First-principles data

Compound; Symmetry; Case; Functional; Remark; Result
As2 Se3; No. 12; C_As defect, 4i Wyckoff site, 3 Se neighbours, mean distance 2.47 Å; DD-RSH-CAM; -; "d_NN(C–Se) at q = +1 1.85 Å; displacement of C from the lattice site in charge state +1 0.89 Å; d_NN(C–Se) at q = -1 1.83 Å; displacement of C from the lattice site in charge state -1 1.28 Å"
rhombohedral InSe; -; Cᵢ defect; HSE06 hybrid DFT; -; d_NN(C–Se) at q = 0 1.98 Å
cristobalite-like GeSe2; I-42d; C on Ge's site; HSE06 hybrid DFT; -; "d_NN(C–Se) at q = 0 1.97 Å; displacement of C from the lattice site in charge state 0 0.03 Å; d_NN(C–Se) at q = -2 1.98 Å; displacement of C from the lattice site in charge state -2 0.04 Å"
wurtzite CdSe; P63mc; C on Cd's site; DD-RSH-CAM; this charge state isn't settled; "d_NN(C–Se) at q = +2 2.01 Å; displacement of C from the lattice site in charge state +2 0.01 Å; d_NN(C–Se) at q = 0 2.23 Å; displacement of C from the lattice site in charge state 0 0.02 Å"
2H-MoSe₂; -; C_Mo defect; HSE06 hybrid DFT; -; "d_NN(C–Se) at q = -2 1.97 Å; displacement of C from the lattice site in charge state -2 0.82 Å"
an adatom of C on free-standing monolayer 2H-WSe2; -; -; HSE06 hybrid DFT; "the same atoms are lower as another defect; such sites, shapes and spins missed their lab check"; "minimum C–Se distance for defect charge -1 1.92 Å; Bader charge on C (q = -1) -0.90 e"